{"formula": "(10-13) hexagonal YZrOs4 surface", "sg": "P63mc, hexagonal", "xc": "r²SCAN", "surface energy σ [J/m^2]": 2.5}
{"formula": "trigonal AgCu2Ga3O6", "sg": "P-3m1, trigonal", "xc": "HSE06", "total magnetic moment per atom [Bohr magnetons per atom]": 0.0}
{"formula": "orthorhombic SrCa3Cu4N4", "sg": "Imm2, orthorhombic", "xc": "r²SCAN", "heat of formation [eV/atom]": -0.6}
{"formula": "monoclinic Co5Ni2Pt5", "sg": "P21/m, monoclinic", "xc": "r²SCAN", "bulk modulus B [GPa]": 217}
{"formula": "Fe4AlSi3", "sg": "P4/mmm", "xc": "r²SCAN", "bulk modulus B [GPa]": 260}
{"formula": "Cs2GaAlTe4", "sg": "C2", "xc": "r2SCAN+rVV10", "volume [Å^3/atom]": 40}
{"formula": "(001) monoclinic InAs3O9 surface", "sg": "P21/c, monoclinic", "xc": "r²SCAN", "ionization energy [eV]": 8.5}
{"formula": "Zr2NbGe2", "sg": "Cmmm", "xc": "r²SCAN", "density ρ [g cm⁻³]": 7.47, "energy above the convex hull of competing phases [meV atom⁻¹]": 35, "cohesive energy per atom [eV/atom]": 5.93, "DOS at E_F [per eV per atom]": 0.36}
{"formula": "Ge3I4Br2", "sg": "C2/m", "case": "Te on I's site", "xc": "r2SCAN+rVV10, against HSE06's band edges", "ionization energy of the deepest defect level, measured from the nearer band edge [eV]": 0.49, "donor level below the CBM [eV]": 2.35, "dopant acceptor ionization energy E_A − E_V [eV]": 0.49}
{"formula": "(0001) hexagonal PdCu47Ge6 surface", "sg": "P-6, hexagonal", "xc": "the study of adsorption in HSE06 (starting from r2SCAN's structures)", "E_ad of H using HSE06 [eV]": -0.30, "ΔE_ads(CO) at the HSE06 level [eV]": -0.61, "HSE06-calculated ΔE_H* − ΔE_CO* [eV]": 0.31}
{"formula": "orthorhombic Cr3(BO3)2", "sg": "Pnnm, orthorhombic", "xc": "HSE06", "calculated E_g [eV]": 3.7}
{"formula": "(0001) rhombohedral K2Y2Se3 surface", "sg": "R-3m, rhombohedral", "xc": "r2SCAN+rVV10", "work function Φ [eV]": 3.0}
{"formula": "orthorhombic CsCu6O8", "sg": "Immm, orthorhombic", "xc": "r²SCAN", "shear modulus [GPa]": 13, "Young's modulus of elasticity [GPa]": 33}
{"formula": "hexagonal ScHf", "sg": "P-6m2, hexagonal", "xc": "r²SCAN", "calculated E_g [eV]": 0.0}
{"formula": "monoclinic ordered W0.5Mo0.5O3", "sg": "P21/m, monoclinic", "xc": "r2SCAN+U+rVV10", "shear modulus [GPa]": 56, "Young's modulus of elasticity [GPa]": 132}
{"formula": "monoclinic CeZr3C2N2", "sg": "P21/m, monoclinic", "xc": "GGA-PBEsol", "density ρ [g cm⁻³]": 7.35, "energy above the convex hull of competing phases [meV atom⁻¹]": 32, "DOS at E_F [per eV per atom]": 0.38}